DFT results

orthorhombic lithium magnesium germanate (space group Pmn2$_1$); r2SCAN; E$_f$ -2.36 eV/atom